Benchmark for UPt4Au (F-43m)

Band gap. Calculations give 0.00 eV with PBEsol+SOC, 0.00 eV with MS1, 0.00 eV with DFT (r2SCAN), 0.00 eV with WC and 0.00 eV with DFT (PBEsol). Measurements give 0 eV (a metal, no gap).